DFT results

- cubic Ac3 C1 Pb1 (Pm3̄m, #221): r2SCAN+rVV10 density 9.24 g/cm³, energy above competing phases 78 meV/atom, cohesive energy 4.84 eV/atom, states at Fermi level 0.51 per eV per atom
- BaCdPF (P4/nmm): G0W0@r2SCAN (with r2SCAN's spin-orbit coupling added) computed least direct gap by G0W0 with spin-orbit coupling 2.09 eV, computed excess of the least direct gap over the band gap by G0W0 with spin-orbit coupling 0.00 eV